Computed values

Calculations on TaSb3O7 (C2221) with HSE06 with spin-orbit coupling where it matters, over all directions yield an effective mass of electrons of 0.76 m0. Calculations on CoPdP (1 1 1) (P4/nmm) (spin polarisation off) with r²SCAN yield a surface formation energy of 1.54 J/m^2. Calculations on the (1 0 0) face of cubic strontium ferrate(IV) with RPBE yield a RPBE molecular adsorption energy of NH3 of -0.51 eV. With r²SCAN, we obtain for Li2MnSnO4 (I-4m2) a density ρ of 5.05 g/cm3, a decomposition energy ΔEd (compound minus competing phases) of 58 meV per atom and a cohesive energy Ec of 4.60 eV atom⁻¹.